MACE-MPA-0 (machine-learned potential) predicts that BeCoNiGe (F-43m) has a polycrystalline shear modulus in the Voigt-Reuss-Hill approximation of 65.57 GPa, a Hill-averaged Young's modulus of 177.2 GPa, an elastic stiffness constant C11 of 243.4 GPa, an elastic stiffness constant C12 of 176.5 GPa, an elastic stiffness constant C44 of 102.6 GPa and an isotropic Poisson ratio (VRH) of 0.351. GGA-PBEsol predicts that Au(Hg) in mercury indium selenide (I-4, No. 82) (1 of 5 replaced) has a substitution energy of 1.3 eV. PET-MAD-S 1.6 (machine-learned potential) predicts that the (001) surface of IrO2 (P42/mnm) (6.3 Å film) has a specific surface energy of 2.8 J m⁻². RPBE predicts that MnReSb₈ (P1, No. 1) has a density of states within about 0.4 eV of the Fermi energy of 0.517 states/eV per atom, a degree of spin polarisation around E_F of -8.85 % and a maximum local spin moment of 3.341 Bohr magnetons. GGA-PBE predicts that a (001)-oriented rock-salt zinc oxide surface (Fm-3m, No. 225) (slab thickness = 12.8 Å) has an electron affinity of 4.6 eV. In experiments on ZnO (P63mc), the electron affinity is 4.35 eV (approximate). DFT-LDA gives Sn₂Pb₃Ge₃Te₂Se₆ (Cm, No. 8) (remark: doubtful: it includes the strain energy of another functional's geometry) a mixing enthalpy with respect to Pm SnGe₃TeSe₃ and Pm SnPb₃TeSe₃ of 34.42 meV atom⁻¹. r2SCAN+D3(BJ) gives bismuth telluride (R-3m, No. 166) an effective mass of electrons of 0.11 m_e. Experiment gives it an electron mass of 0.58 m_e (tetradymite, density-of-states). GGA-PBEsol gives a (100)-oriented tetragonal potassium bifluoride surface (slab thickness = 14.0 Å) a specific surface energy of 0.2 J m⁻². PET-OMat-S (machine-learned potential) gives the (001) surface of LaTiGe2 (Cmcm) (8.3 Å film) a specific surface energy of 1.2 J m⁻². HSE predicts that CsKAgInBr6 (F-43m) has a calculated E_gap of 1.2 eV. r2SCAN+D3(BJ) gives Se(Mo)⁰ in MoSSe (P-3m1, No. 164) (vs. pure elements, 24 atoms/cell) a formation energy E_f of 6.0 eV. PBE+D3(BJ) gives a two-dimensional (2D) nanosheet of MoSeTe (P2₁/m, No. 11) (thickness 1 layer) a density of states within about 0.2 eV of the Fermi energy of 0.335 states/eV per atom.